With LAK on r2SCAN geometries, we obtain for a hydroxyl's H at interstitial H (charge +1) in low-density a-InGaZnO₄ model with ρ = 5.53 g·cm⁻³ (remark: such values missed their lab check, which had only other elements; a learned potential made the glass; some sites aren't minima in HSE06; some sites include a lasting rearrangement of the glass) a size of the quadrupole coupling C_Q of ²H (mean over 32 sites) of 0.252 MHz, a size of the quadrupole coupling C_Q of ²H (lowest of 32 sites) of 0.121 MHz, a size of the quadrupole coupling C_Q of ²H (highest of 32 sites) of 0.309 MHz, a scatter (1σ) of the size of the quadrupole coupling C_Q of ²H (over 32 sites) of 0.048 MHz, a size of the quadrupole coupling C_Q of ²H (mean over the 5 sites where its O is bonded to 1 Ga and 2 Zn) of 0.265 MHz and a size of the quadrupole coupling C_Q of ²H (mean over the 4 sites where its O is bonded to 2 In) of 0.256 MHz.